DFT results

DD-PBE0 on HSE06 geometries predicts that a substitutional Ni atom (Ni(C)) in cubic carbon (C) [Fd-3m, No. 227] (charge -2, spin 1, about C3v symmetry, nucleus: C with 4 C at 1.53 to 1.55 Å, 3.92 Å from the atom with the most spin, mean of 6 alike) has a ¹³C Fermi contact term a of 12.7 MHz, a ¹³C anisotropic hyperfine parameter b (A∥ = a + 2b) of 1.24 MHz and a Voronoi spin population of the atom of 0.019 electrons.

hybrid DFT (HSE06) gives Be on Si's site next to Sc on Si's site in 4H-SiC [P63mc] (4H polytype, charge -2, spin 1/2, on the hexagonal site of Si and the quasi-cubic site of Si, about Cs symmetry, nucleus: C with 3 Si at 1.87 to 1.88 Å, 1 Be at 1.92 Å and 1 Sc at 2.79 Å, 3.2 Å from the atom with the most spin) a ¹³C Fermi contact term a of 4.80 MHz, a ¹³C anisotropic hyperfine parameter b (A∥ = a + 2b) of 2.26 MHz, a Voronoi spin population of the atom of 0.021 electrons, an atomic s spin population ρs (PAW sphere) of 0.001 electrons and a PAW-sphere p spin population of the atom of 0.012 electrons.